First-principles data

When Nb7Ru6B8 in P6/m is calculated with DFT (r2SCAN), the G-modulus is 170 GPa and the Young's modulus is 426 GPa. We ran DFT (r2SCAN) on MnP-type PdSi and found that its net magnetic moment μ is 0.0 μB per atom. When Si2O3Cl2 in I-42d is calculated with r2SCAN+rVV10, the E_f is -2.5 eV/atom. When tetragonal Sc3Rh4Hg2H in I4/mmm, #139 is calculated with DFT (r2SCAN), the ρ is 9.87 g/cc, the formation energy with respect to competing phases is 73 meV/atom, the crystal binding energy relative to isolated atoms is 4.36 eV/atom and the electronic density of states at the Fermi level N(EF) is 0.38 per eV per atom. We ran r2SCAN+rVV10 on cubic LiPtPb in F-43m, #216 and found that its V/N is 21 Å³ per atom. We ran a learned potential, on slabs that it relaxed and DFT didn't on tetragonal Nb2VO3 in P4/mmm, #123 and found that its mean surface energy γ of the equilibrium morphology (slabs relaxed by ML force field, not by DFT) is 2.14 J/m^2, its relative area of the predominant {hkl} family on the equilibrium crystal shape (ECS), from MLIP-optimized slabs without DFT reoptimization is 42 %, its flatness of the Wulff construction from slabs optimized with a machine-learned interatomic potential and not with DFT is 1, its equilibrium morphology elongation (slabs optimised with an ML potential, not with DFT) is 1.33 and its sphericity Ψ of the Wulff construction from slabs optimized with a machine-learned interatomic potential and not with DFT is 0.92. When NaAgBeGeO4 in Pc is calculated with hybrid DFT (HSE06), the net magnetic moment μ is 0.0 μB per atom. We ran DFT (r2SCAN) on tetragonal Y3BiN2 in I4/mmm, #139 and found that its V/N is 21 Å³ per atom.